First-principles data

DFT (r2SCAN) gives a Zr atom occupying a Hf lattice site (Zr$_\text{Hf}$) in WNb$_3$HfC$_5$ (R3m, no. 160) (1 in 4) (remark: doubtful: the cells may differ in a second way, such as a distortion that only some of them made, so their differences needn't come from the stated change) a mean density of states in a window of roughly ±0.4 eV centred on E$_F$ of 0.320 states/eV per atom.
HSE03 gives Zn$_4$NbTa$_3$ (I4mm, no. 107) an atomic volume of 17.0 Å³ per atom.
hybrid DFT (HSE06) gives AlGa$_4$As$_5$ (I$\bar{4}$m2, no. 119) a calculated largest E$_g$ near the Fermi energy of 1.593 eV and a calculated occupied-unoccupied gap of 1.593 eV. As measured, Al0.2Ga0.8As (alloy, F-43m) has a band gap of 1.76 eV (film, low temperature, -400 mV bias, photocurrent onset).
r2SCAN+SOC gives an I atom occupying a Te lattice site (I$_\text{Te}$) in RuZr$_6$Te$_2$ (P31m, no. 157) (1 in 6) a mean density of states in a window of roughly ±0.4 eV centred on E$_F$ of 0.733 states/eV per atom.
r2SCAN+rVV10 predicts that an In atom occupying a Ga lattice site (In$_\text{Ga}$) (site 3 of 3) in AlGaP$_2$ (C2, no. 5) (1 in 9) has a substitution energy E$_{sub}$ of 0.46 eV.
hybrid DFT (HSE06) gives a neutral O vacancy in a sheet of SrO4Cl2 (28-atom cell) a calculated largest E$_g$ near the Fermi energy of 4.576 eV and a calculated occupied-unoccupied gap of 4.576 eV.
r2SCAN+D3(BJ) gives a neutral In-site vacancy (V$_\text{In}$) (site 4 of 7) in GaIn$_7$Se$_6$S$_2$ (P1, no. 1) (32-atom cell, from the pure elements) an energy of formation of 2.66 eV.
HSE06+D3(BJ) gives an atomically thin sheet of TaTe$_2$ (P$\bar{6}$m2, no. 187) (2 layers) a workfunction of 5.11 eV.
DFT (PBEsol) predicts that a neutral Cs-site vacancy (V$_\text{Cs}$) in AgLuCs$_2$Cl$_6$ (Fm$\bar{3}$m, no. 225) (40-atom cell, from the pure elements) has an energy of formation of 4.69 eV.
DFT (PBEsol) predicts that Hf$_2$TeSe$_7$ (Pm, no. 6) has an incompressibility of 36 GPa.
DFT (PBEsol) predicts that a (110) film of Hf2MnRh (about 9 Å thick, with Ir for the outermost Mn) has an average nearest-neighbor distance ⟨d$_{NN}$⟩ of 2.698 Å, a vertical height h between the lowest and highest atoms of 6.914 Å and a first-neighbor distance from a substitutional site to the film's host atoms of 2.663 Å.
DFT (r2SCAN) gives a (110)-oriented surface of CeYbSe$_3$ (Cmcm, no. 63) (15.2 Å film) a mean density of states in a window of roughly ±0.2 eV centred on E$_F$ of 0.784 states/eV per atom.
DFT (r2SCAN) gives an As atom occupying a S lattice site (As$_\text{S}$) (site 2 of 3) in orthorhombic CdCu$_2$GeS$_4$ (1 in 16) a substitution energy E$_{sub}$ of 1.57 eV.
DFT (PBEsol) gives a (101)-oriented surface of U$_2$O$_2$Te (I4/mmm, no. 139) (11.1 Å film) (remark: doubtful) a workfunction of 2.46 eV.
hybrid DFT (HSE06) gives a neutral Ca-on-Ta antisite (Ca$_\text{Ta}$) in TaLaCa$_2$N$_4$ (Pmn2$_1$, no. 31) (32-atom cell, from the pure elements) (remark: doubtful: it includes the strain energy of another functional's geometry) an energy of formation of 8.58 eV.
OFR2 gives a neutral Zn-on-Sn antisite (Zn$_\text{Sn}$) in SnZnCu$_2$O$_4$ (C2/m, no. 12) (32-atom cell, from the pure elements) (remark: doubtful: it includes the strain energy of another functional's geometry) an energy of formation of 1.77 eV.
DFT (PBEsol) gives a neutral Ba vacancy (site 2 of 2) in Ba3NbTi2O9 (P-3m1) (30-atom cell, from the pure elements) an energy of formation of 4.41 eV.
DFT (r2SCAN) predicts that MoW$_3$Ge$_2$Si$_6$ (C2/m, no. 12) has a ΔE$_f$ of -0.23 eV/atom.
hybrid DFT (HSE06) gives the (001) surface of Ca2CdSb2 (Pnma) (8.7 Å film) a γ$_{surf}$ of 0.58 J/m2.
optPBE-vdW gives a (010) surface slab of AlZnZr$_2$ (about 8 Å thick (on the ordered crystal's own axes)) a calculated bandgap of 0.00 eV.
AM05 predicts that a (11$\bar{2}$0)-oriented surface of ScKSeTe (R3m, no. 160) (6.1 Å film) has a calculated E$_g$ (direct) of 0.973 eV.
PBEsol+SOC gives a Co atom occupying a Fe lattice site (Co$_\text{Fe}$) (site 2 of 2) in Al$_4$Fe$_8$U (I4/mmm, no. 139) (12.5% Co) (remark: doubtful) a mean density of states in a window of roughly ±0.4 eV centred on E$_F$ of 1.098 states/eV per atom, a largest on-site spin moment of 1.773 μB and a maximum magnitude of the site-projected orbital moment of 0.977 μB.
PBEsol+D3(BJ) gives a (010)-oriented surface of BiLuO$_4$ (C2/c, no. 15) (16.4 Å film) an electron affinity of 6.20 eV.
DFT (r2SCAN) gives Fe substituting for Al (site 1 of 2) in RhNiAl2 (P4/mmm) (1 in 12) a mean density of states in a window of roughly ±0.4 eV centred on E$_F$ of 0.456 states/eV per atom, a near-E$_F$ spin polarization of -8.55 %, a net spin magnetization integrated over the cell of 4.348 μB and a largest on-site spin moment of 3.266 μB.